DFT results

We ran r²SCAN+rVV10 on Ba<sub>2</sub>BiGaP (P2<sub>1</sub>/m) and found that its colour CIELAB (L*) is 62, its colour CIELAB (a*) is 1, its colour CIELAB (b*) is -7 and its colour CIELAB (C*) is 7.
We ran r2SCAN meta-GGA on MgNi2 (P63/mmc) and found that its colour CIELAB (L*) is 84, its colour CIELAB (a*) is 0.00, its colour CIELAB (b*) is 5 and its colour CIELAB (C*) is 5.
We ran r2SCAN meta-GGA on Ge<sub>3</sub>RhY (Pmn2<sub>1</sub>) and found that its colour CIELAB (L*) is 78, its colour CIELAB (a*) is -1, its colour CIELAB (b*) is 2 and its colour CIELAB (C*) is 2.
We ran r2SCAN meta-GGA on InNbTiZn (Pmmm) and found that its colour CIELAB (L*) is 76, its colour CIELAB (a*) is -1, its colour CIELAB (b*) is 2 and its colour CIELAB (C*) is 2.